L12 TaCo3 [Pm-3m], As substituting for Co, 1 in 24
functional: HSE06
electronic DOS in a window of about ±0.4 eV centered on the Fermi energy: 0.371 states/eV per atom